Calculated properties

gallium(III) nitride in P63mc, wurtzite, under hydrostatic tensile stress; DFT-r2SCAN; hydrostatic tensile stress (at 12% mean linear strain): 31.0 GPa; hydrostatic tensile stress (at 12.5% mean linear strain): 31.0 GPa
InP in F-43m, in hydrostatic tension; DFT-r2SCAN; hydrostatic tensile stress (at 0.8% mean linear strain): 1.55 GPa; hydrostatic tensile stress (at 2% mean linear strain): 3.54 GPa; hydrostatic tensile stress (at 4% mean linear strain): 6.11 GPa; hydrostatic tensile stress (at 6% mean linear strain): 7.92 GPa; hydrostatic tensile stress (at 8% mean linear strain): 9.14 GPa; hydrostatic tensile stress (at 10% mean linear strain): 9.90 GPa
copper in Fm-3m, under isotropic tensile stress; DFT-PBEsol; hydrostatic tensile stress (at 0.8% mean linear strain): 3.76 GPa; hydrostatic tensile stress (at 2% mean linear strain): 8.54 GPa; hydrostatic tensile stress (at 4% mean linear strain): 14.6 GPa; hydrostatic tensile stress (at 6% mean linear strain): 18.8 GPa; hydrostatic tensile stress (at 8% mean linear strain): 21.5 GPa; hydrostatic tensile stress (at 10% mean linear strain): 23.1 GPa
gallium(III) arsenide in F-43m, under isotropic tensile stress; DFT-r2SCAN; hydrostatic tensile stress (at 12% mean linear strain): 11.0 GPa; hydrostatic tensile stress (at 14% mean linear strain): 11.1 GPa; hydrostatic tensile stress (at 16% mean linear strain): 11.1 GPa; hydrostatic tensile stress (at 18% mean linear strain): 10.9 GPa
CoSi2 in Fm-3m, fluorite-type structure, in hydrostatic tension; DFT-r2SCAN; hydrostatic tensile stress (at 0.8% mean linear strain): 4.48 GPa; hydrostatic tensile stress (at 2% mean linear strain): 10.3 GPa; hydrostatic tensile stress (at 4% mean linear strain): 17.8 GPa; hydrostatic tensile stress (at 6% mean linear strain): 22.9 GPa; hydrostatic tensile stress (at 8% mean linear strain): 25.8 GPa; hydrostatic tensile stress (at 10% mean linear strain): 27.6 GPa
molybdenum in Im-3m, under isotropic tensile stress; RPBE (remark: past the first instability in r2SCAN); hydrostatic tensile stress (at 6% mean linear strain): 29.7 GPa; hydrostatic tensile stress (at 8% mean linear strain): 34.6 GPa; hydrostatic tensile stress (at 10% mean linear strain): 37.8 GPa; hydrostatic tensile stress (at 12% mean linear strain): 39.7 GPa; hydrostatic tensile stress (at 14% mean linear strain): 40.5 GPa; hydrostatic tensile stress (at 16% mean linear strain): 40.6 GPa
aluminum nitride in P63mc, wurtzite, under hydrostatic tensile stress; DFT-PBEsol; hydrostatic tensile stress (at 12% mean linear strain): 34.5 GPa; hydrostatic tensile stress (at 14% mean linear strain): 35.5 GPa
ruthenium aluminide in Pm-3m, under isotropic tensile stress; RPBE; hydrostatic tensile stress (at 0.8% mean linear strain): 4.41 GPa; hydrostatic tensile stress (at 2% mean linear strain): 10.1 GPa; hydrostatic tensile stress (at 4% mean linear strain): 17.6 GPa; hydrostatic tensile stress (at 6% mean linear strain): 22.9 GPa; hydrostatic tensile stress (at 8% mean linear strain): 26.6 GPa; hydrostatic tensile stress (at 10% mean linear strain): 29.1 GPa